Formula; Symmetry; Case; Method; Remark; Result
monoclinic ScNa3F6; P21/c; (001) slab, 12.2 Å thick; DFT (r2SCAN); -; ionization potential 7.92 eV
tetragonal TiBaP2; P4/nmm; -; DFT (PBEsol); -; volume 24.5 Å³ per atom
TaNbSn; I4mm; (100) surface, 5.3 Å film; r2SCAN+SOC; -; surface energy 2.27 J/m²
MgV2O6; C2/m; neutral Mg vacancy, 54-atom cell, from the pure elements; DFT-LDA; doubtful: it includes the strain energy of another functional's geometry; formation energy 9.92 eV
BaHfAs2; R-3m; (11-20) surface, 8.0 Å film; DFT (r2SCAN); -; calculated smallest direct gap 0.531 eV
triclinic Ni5Rh6; P-1; -; MACE-MPA-0 (machine-learned potential); -; formation energy 0.04 eV per atom
Y5Si3; P63/mcm; Pb substituting for Si, 1 in 12; DFT (r2SCAN); -; "lattice constant a 8.502 Å; lattice constant c 6.423 Å; mean distance from the doped site to its 11 nearest neighbours 3.288 Å; change in volume per atom 1.534 %"
YFeC; P42/mmc; Sr substituting for Y, 1 in 8; TM; doubtful: it includes the strain energy of another functional's geometry; substitution energy 2.54 eV
cubic TcSi; P213; Pb(Si) defect, 1 out of 16; r2SCAN+SOC; -; density of states within about 0.4 eV of the Fermi level 0.673 states/eV per atom
α-PbCl2-type MnF2; -; (001) slab, 3.4 Å thick; hybrid DFT (HSE06); not the ground state; largest spin moment on one atom 4.423 μB
trigonal Al4Ga4TeSe7; P3m1; V(Ga)^{0} defect (site 4 of 4), 48-atom cell, μ_i = μ_i(pure element); HSE06+D3(BJ); doubtful: it includes the strain energy of another functional's geometry; formation energy 1.86 eV
inverse Heusler CoFe2Si; F-43m; -; DFT (PBEsol); -; "density of states within about 0.4 eV of the Fermi level 0.596 states/eV per atom; spin polarisation near the Fermi level 4.42 %; largest spin moment on one atom 2.578 μB; magnetocrystalline anisotropy (positive for an easy axis) 0.000 meV/atom; magnetocrystalline anisotropy per volume (positive for an easy axis) 0.000 MJ/m³; orbital moment of the most magnetic element 0.030 μB"
orthorhombic Zn4HgS3Se2; Imm2; (010) slab, 7.9 Å thick; HISS+SOC; -; ionization potential 6.63 eV
tetragonal Ga4Fe4Y3; I-42m; Ga(Fe)^{0} defect, 33 atoms per supercell; DFT (r2SCAN); doubtful; net spin moment of the cell 27.06 μB
triclinic ordered Sr1.25Ca0.75Ni; P1; -; PET-OMat-S (machine-learned potential); -; volume 32.9 Å³ per atom
orthorhombic TiZrN; Pmmn; (100) slab, 9.5 Å thick; r2SCAN+SOC; -; surface energy 2.50 J/m²